At the transition-state theory on HSE06-D3(BJ)//r²SCAN+rVV10 level, MoCl5 adsorbed on a full inhibitor layer of CF3C2H4SH (bound by CF3C2H4SH + OH* → C3H4SF3* + H2O; 2.7 per nm²), less one molecule per cell, on amorphous Al<sub>2</sub>O<sub>3</sub> surface bearing 7.2 OH groups per nm² (1.11 nm² of surface per supercell) (remark: not checked against measurements; one patch of a glass that a learned potential made; the slab has a lower form; with estimated vibrations) shows an Arrhenius E<sub>des</sub> for intact molecular desorption at 400 °C of 1.93 eV, a lg(k<sub>des</sub>/s⁻¹), molecular desorption, T = 250 °C of 0.8, a lg(k<sub>des</sub>/s⁻¹), molecular desorption, T = 400 °C of 4.9 and a lg(k<sub>des</sub>/s⁻¹), molecular desorption, T = 550 °C of 7.6.

According to DFT (r2SCAN), amorphous InGaZnO with metal composition In:Ga:Zn = 5:1:3 in atomic ratio (remark: a learned potential made the glass) has a share of linked metal-oxygen polyhedra that share a corner of 75 %, a share of linked metal-oxygen polyhedra that share an edge of 24 % and a share of linked metal-oxygen polyhedra that share a face of 1 %.

At the DFT (r2SCAN) level, the Σ11 (110) twist grain boundary in bcc Mo (remark: this method missed its lab check) shows a grain-boundary energy γ<sub>GB</sub> of 1.109 J m-2 and an area-normalised excess volume of 0.11 Å.

According to r²SCAN + Landauer transport, N impurity at the hcp Ru (11-21)[1-100] symmetric tilt GB (interstitial occupancy, solute areal density of 1.19×10¹⁴ cm⁻²) (remark: this method missed its lab check on pure metals' clean boundaries; may not be converged) has a change in specific resistance relative to the clean grain boundary of 0.068 fΩ m², a RA product of 0.464 fΩ m², an average electron reflection coefficient of 42.1 % and a Landauer conductance per unit area of 0.9069 ×10¹⁵ S/m².

At the PBE0-D3(BJ)/SMD//B3LYP-D4 level, the aqueous reaction H2O2 + H14Si9 (SMILES [SiH2]1[SiH]2[SiH2][SiH]3[SiH2][SiH]1[SiH2][SiH]3[SiH2]2) → H2O + H14OSi9 (SMILES O1[SiH2][SiH]2[SiH2][SiH]3[SiH2][SiH]1[SiH]([SiH2]2)[SiH2]3) (1 M undissociated species in pure water, implicit solvent only) (remark: checked against only a few measurements) shows a Gibbs free energy change for the reaction at 25 °C of -446.9 kJ/mol.

At the harmonic transition-state theory on optB88-vdW//rev-vdW-DF2 level, *AlCl → *Al + *Cl on the mixed Al/Ni-terminated NiAl(110) surface (remark: the same calculation in rev-vdW-DF2 missed its lab check on barriers; the saddle has no imaginary mode on a rigid slab) shows a log10 of the forward rate constant in s⁻¹ at 200 °C of 0.4, a log10 of the forward rate constant in s⁻¹ at 300 °C of 2.5, a log10 of the forward rate constant in s⁻¹ at 400 °C of 4.0, a log10 of the reverse rate constant in s⁻¹ at 300 °C, per site at unit coverages of 12.2 and a log₁₀ of the surface reaction probability per collision from the gas phase at 300 °C of 0.0.

At the transition-state theory on rev-vdW-DF2//r²SCAN+rVV10 level, HfI4 adsorbed on a full inhibitor layer of butylphosphonic acid (bound by BuPO3H2 → PC4H10O3* + ½ H2; 5.4 per nm²) on W (110), bare (1.48 nm² of surface per supercell) (remark: not checked against measurements; with estimated vibrations) shows a lg(k<sub>des</sub>/s⁻¹), molecular desorption, T = 150 °C of 12.4.

According to RPBE-D3//r²SCAN+rVV10, SiH<sub>3</sub>Cl adsorbate on a hydroxylated monoclinic HfO<sub>2</sub>(-111) surface with terminal and bridging OH coverages of 2.3 and 2.3 per nm², respectively (adsorbed as the whole molecule, 0.76 per square nanometre) (remark: not checked against measurements; partly dissociated, with a bond stretched by over 18%; at best metastable, as a reacted form is lower in r2SCAN+rVV10) has an adsorption energy E<sub>ads</sub> (negative = exothermic) of -0.97 eV.

At the r²SCAN with semicore states level, a Zn atom (bonded to 5 O at 2.00 to 2.16 Å) in In-Ga-Zn oxide (amorphous, 4:1:1 metal atomic ratio) (sample 3, generated by quenching, no defect introduced) (remark: such values missed their lab check; a learned potential made the glass) shows a C_Q (e²qQ/h) of ⁶⁷Zn of 26.9 MHz.

According to ωB97M-V/C-PCM//B3LYP-D4, the SiH<sub>2</sub>(GeH<sub>3</sub>)-H + H<sub>2</sub>O<sub>2</sub> reaction (aqueous Si-H oxidation, cluster model of SiGe) (stepwise oxidative pathway, 1 M etchant, 3 added explicit waters) (remark: this method missed its lab check) has a G(reactant complex) − G(separated reactants) at 25 °C of 36.6 kJ/mol, a G<sub>rel</sub> of the intermediate (adduct, 25 °C, separated reactants as reference) of 111.9 kJ/mol, a G<sub>rel</sub> of TS2 (H–O formation, Si–H and O–O scission, 25 °C, zero at isolated reactants) of 139.3 kJ/mol and a free energy of the product complex with respect to the isolated reactants at 25 °C of -390.1 kJ/mol.

At the RPBE ΔSCF on r²SCAN+rVV10 geometries level, a surface Si atom (bonded to 4 Ni and Si, and to O of the adsorbate; 0.1 Å above the adsorbate-free surface's top heavy atom; one of 2 alike) beside reacted O2 (split into 2 × O (on Si)) on clean NiSi(010) slab (Miller indices referred to the Pnma cell with b shortest) (areal coverage of 0.89 per square nanometer) (remark: its lab check passed, but had no case like this; the thin slab distorts; the surface is metastable, as it has a lower form; other products may be lower) shows a Si 2p3/2 binding energy (referenced to the Fermi level, calibrated to one measured line) of 99.89 eV and a XPS chemical shift of Si 2p3/2 from the substrate component of 0.21 eV.

At the DD-PBE0 level, an interstitial H<sub>2</sub> in amorphous InGaZnO_x (In:Ga:Zn = 2:2:1) (E<sub>F</sub> = E<sub>CBM</sub>, with respect to H<sub>2</sub>(g)) (remark: a learned potential made the glass; not checked against measurements) shows an intact-H<sub>2</sub> formation energy standard deviation (over sites next to voids, defect charge 0) of 0.12 eV.